Task: estimate the GGA-PBEsol result for substitutional boron on the nitrogen site in NbTaCN [P3m1] (substitution level 1/9).
Answer: density of states within about 0.4 eV of the Fermi level 0.557 states/eV per atom

Task: estimate the r²SCAN+rVV10 result for a neutral vacancy on the gallium sublattice in Ga4Ti2Y [I4/mmm] (28 atoms per supercell).
Answer: density of states within about 0.4 eV of the Fermi level 0.728 states/eV per atom

Task: estimate the PBE+D3(BJ) result for substitutional sulfur on the selenium site (next to 2 Hf and 1 Sn) in SnHfSe4 [P2/m] (substitution level 1/16).
Answer: density of states within about 0.4 eV of the Fermi level 0.216 states/eV per atom

Task: estimate the GGA-PBE result for siderite (ferrous carbonate).
Answer: density of states within about 0.4 eV of the Fermi level 0.590 states/eV per atom, spin polarisation near the Fermi level -100 % and largest spin moment on one atom 3.419 μB
Experimentally, it has an ordered moment of 5 μB (calcite type, for Fe, neutron diffraction).

Task: estimate the LDA result for a neutral aluminum-on-vanadium antisite in 211 MAX phase vanadium aluminum carbide (32 atoms per supercell).
Answer: density of states within about 0.4 eV of the Fermi level 0.525 states/eV per atom

Q: What does r²SCAN+rVV10 give for WTaS4 [P-6m2]?
A: The density of states within about 0.4 eV of the Fermi level is 0.320 states/eV per atom.

Task: estimate the GGA-PBEsol result for Mo3TiN4 [P-6m2].
Answer: density of states within about 0.4 eV of the Fermi level 0.441 states/eV per atom

Task: estimate the LDA result for Bi substituting for Te (site 1 of 3) in PtSeTe [Cm] (1 in 9).
Answer: density of states within about 0.4 eV of the Fermi level 0.356 states/eV per atom